DFT results

BCl3 adsorbed on the hydrogen-terminated Si0.5Ge0.5(100) surface with a (2×1) dimer reconstruction and a single H on each dimer atom, 0.82 intact molecules per nm² by HSE06-D3//r²SCAN+rVV10 (remark: not checked against measurements; one random arrangement of the alloy) → E_slab+ads − E_slab − E_ads,free -0.39 eV
Pt(MeCp)Me3 adsorbed on β-Si3N4(0001) with 6.0 OH and 6.0 NH per nm², coverage 0.67 per nm², intact by RPBE-D3//r²SCAN+rVV10 (remark: not checked against measurements; the surface is metastable, as it has a lower form) → E_slab+ads − E_slab − E_ads,free -0.62 eV
SiH2(NHtBu)2 adsorbed on a free sheet of graphene, 0.77 intact molecules per nm² by RPBE-D3//r²SCAN+rVV10 (remark: not checked against measurements) → E_slab+ads − E_slab − E_ads,free -0.67 eV
RuCp2 adsorbed on chlorinated monoclinic HfO2(-111), with 2.3 terminal Cl and 6.9 bridging Cl per nm², 0.76 intact molecules per nm² by ωB97M-V//r²SCAN+rVV10 (remark: not checked against measurements) → E_slab+ads − E_slab − E_ads,free -0.57 eV